K2SrP4O12 (I-4), Sr self-interstitial | HSE (remark: further charges may be stable) | charge-state transition level (2+/+) referenced to the VBM 5.94 eV | charge-state transition level (2+/+) under the CBM 1.71 eV